Compound, Case, Functional, Remark, Result
Si-O bond-breaking step in wet etching of Sn silicate by aqueous HF plus H₃O⁺ (cluster model SiF₃-OSn(OH)₃), "3 further explicit waters, etchant at 1 mol/L, its parts already together, associative path", r2SCAN-D4/SMD//B3LYP-D4, "this method missed its lab check; the metal has fewer neighbors than in many solids, so may react far more easily than its film; the metal may hold too few waters; forms with a further bridge, which can be much lower, were left out", maximum Gibbs energy rise from the reactants or any minimum to a later transition state at 25 °C 30.6 kJ/mol; log10(k_Eyring/s⁻¹) per bond at 25 °C with 1 mol/L pre-associated etchant 7.4
the aqueous cleavage of the Si-O bond of Si(OSiH3)F2-OSiH3 (a cluster model of SiO2) by OH⁻, "2 further explicit waters, etchant at 1 mol/L, associative path", LC-ωPBE-D3(BJ)/SMD//B3LYP-D4, this method missed its lab check, maximum Gibbs energy rise from the reactants or any minimum to a later transition state at 25 °C 62.8 kJ/mol; log10(k_Eyring/s⁻¹) per bond at 25 °C with 1 mol/L etchant 1.8
aqueous silicon–hydrogen bond oxidation in the Si(SiH₃)₃–H cluster model of Si with HO₂⁻ as the oxidant, "1 further explicit water, etchant at 1 mol/L, multistep oxidation", ωB97M-V/SMD//B3LYP-D4, "this method missed its lab check; probably too high, as this functional overestimates saddles with a long O-O bond; with so few waters the barrier may be far off", maximum Gibbs energy rise from the reactants or any minimum to a later transition state at 25 °C 85.7 kJ/mol; log10(k_Eyring/s⁻¹) per bond at 25 °C with 1 mol/L etchant -2.2; log10 of the dilute-limit bimolecular TST rate constant per bond in M⁻¹ s⁻¹ at 25 °C -2.2
"aqueous oxidation of the Si-Ge bond of SiH2-Ge on an edge of a ten-atom cage cut from silicon and capped with H, as on a (100) face, with Si elsewhere (a cluster model of SiGe) by HO2⁻", "3 further explicit waters, etchant at 1 mol/L, multistep oxidation", ωB97M-V/C-PCM//B3LYP-D4, this method missed its lab check; ωB97M-V's barriers for Ge and SiGe are far above those from measured etch rates, maximum Gibbs energy rise from the reactants or any minimum to a later transition state at 25 °C 43.8 kJ/mol; log10(k_Eyring/s⁻¹) per bond at 25 °C with 1 mol/L etchant 5.1
the aqueous cleavage of the Si-O bond of SiH(CH3)2-OSiH3 (a cluster model of a silylated oxide or low-k film) by HF with H3O⁺, "3 further explicit waters, etchant at 1 mol/L, its parts already together, direct path with no adduct", LC-ωPBE-D3(BJ)/SMD//B3LYP-D4, this method missed its lab check, maximum Gibbs energy rise from the reactants or any minimum to a later transition state at 25 °C 71.5 kJ/mol; log10(k_Eyring/s⁻¹) per bond at 25 °C with 1 mol/L pre-associated etchant 0.3
the aqueous cleavage of the Si-Ge bond of SiH3-GeH3 (a cluster model of SiGe) by HF2⁻ with NH4⁺, "3 further explicit waters, etchant at 1 mol/L, its parts already together, associative path", PBE0-D3(BJ)/SMD//B3LYP-D4, "this method missed its lab check; rough, as its top isn't a saddle; ωB97M-V's barriers for Ge and SiGe are far above those from measured etch rates", maximum Gibbs energy rise from the reactants or any minimum to a later transition state at 25 °C 88.6 kJ/mol; log10(k_Eyring/s⁻¹) per bond at 25 °C with 1 mol/L pre-associated etchant -2.7
aqueous oxidation of the Si-Si bond of SiH2-SiH2 in the ring SiH2(SiH2)4 (a cluster model of amorphous silicon) by H2O2, "3 further explicit waters, etchant at 1 mol/L, multistep oxidation", LC-ωPBE-D3(BJ)/SMD//B3LYP-D4, this method missed its lab check, maximum Gibbs energy rise from the reactants or any minimum to a later transition state at 25 °C 153.4 kJ/mol; log10(k_Eyring/s⁻¹) per bond at 25 °C with 1 mol/L etchant -14.1
acidic Ti–N hydrolysis of TiF₃-NHTi(OH)₃ (oxidized Ti nitride surface cluster) with H₃O⁺(aq), "3 further explicit waters, etchant at 1 mol/L, hydrolysis", r2SCAN-D4/SMD//B3LYP-D4, "this method missed its lab check; the metal has fewer neighbors than in many solids, so may react far more easily than its film; the metal may hold too few waters; ωB97M-V's barriers on metals are below measured ones; forms with a further bridge, which can be much lower, were left out", maximum Gibbs energy rise from the reactants or any minimum to a later transition state at 25 °C 31.0 kJ/mol; log10(k_Eyring/s⁻¹) per bond at 25 °C with 1 mol/L etchant 7.4
"HF₂⁻ cleavage of Si-O in Si(CF₃)(OH)₂-OSiH₃(aq), a cluster model of a low-κ film or a silane monolayer", "3 further explicit waters, etchant at 1 mol/L, associative path", r2SCAN-D4/SMD//B3LYP-D4, this method missed its lab check, maximum Gibbs energy rise from the reactants or any minimum to a later transition state at 25 °C 30.6 kJ/mol; log10(k_Eyring/s⁻¹) per bond at 25 °C with 1 mol/L etchant 7.4
aqueous cleavage of the Si-N bond of Si(OSi(OH)3)(OH)2-NHSiH3 (a cluster model of nitride with silica on it) by water (helped by NH3), "3 further explicit waters, etchant at 1 mol/L, associative path", PBE0-D3(BJ)/SMD//B3LYP-D4, this method missed its lab check; ωB97M-V's Si-N barriers are far below those from measured etch rates, maximum Gibbs energy rise from the reactants or any minimum to a later transition state at 25 °C 49.0 kJ/mol; log10(k_Eyring/s⁻¹) per bond at 25 °C with 1 mol/L etchant 4.2
the aqueous cleavage of the In-N bond of In(NH2)2(NH3)-NHIn(NH2)2(NH3) (a cluster model of InN) by HF with H3O⁺, "3 further explicit waters, etchant at 1 mol/L, its parts already together, an alternative to the lowest path found, direct path with no adduct", LC-ωPBE-D3(BJ)/SMD//B3LYP-D4, "this method missed its lab check; the metal has fewer neighbors than in many solids, so may react far more easily than its film; the metal may hold too few waters; ωB97M-V's barriers on metals are below measured ones; forms with a further bridge, which can be much lower, were left out", maximum Gibbs energy rise from the reactants or any minimum to a later transition state at 25 °C 100.4 kJ/mol
"Si(SiH₃)₃-H + HF (Si-H cleavage in water, Si cluster model)", "no further explicit waters, etchant at 1 mol/L, direct path with no adduct", r2SCAN-D4/SMD//B3LYP-D4, this method missed its lab check, maximum Gibbs energy rise from the reactants or any minimum to a later transition state at 25 °C 162.8 kJ/mol; log10(k_Eyring/s⁻¹) per bond at 25 °C with 1 mol/L etchant -15.7